DFT results

With r2SCAN+rVV10, we obtain for SnZrS4 in C2/m, no. 12 an average net Bader charge per Zr atom of 2.22 e, an average net Bader charge per Sn atom of 1.70 e and an average net Bader charge per S atom of -0.98 e.